1. gaseous CoF(NH2), name: amidofluorocobalt: ωB97M-V//ωB97X-D3(BJ) (remark: not checked against measurements; a ground state's spin is unsure) adiabatic ionization energy 9.27 eV
2. gaseous CrBr3, name: chromium tribromide: PBE0-D3(BJ)//ωB97X-D3(BJ) (remark: not checked against measurements; a ground state's spin is unsure) adiabatic ionization energy 9.74 eV
3. gaseous AsHF2, name: difluoroarsine: CCSD(T)//ωB97X-D3(BJ) (remark: not checked against measurements) adiabatic ionization energy 10.89 eV, adiabatic electron affinity 0.71 eV, anion vertical detachment energy 2.94 eV
4. gaseous HfF3(OMe2), name: (dimethyl ether)trifluorohafnium: ωB97M-V//ωB97X-D3(BJ) (remark: not checked against measurements) adiabatic ionization energy 5.57 eV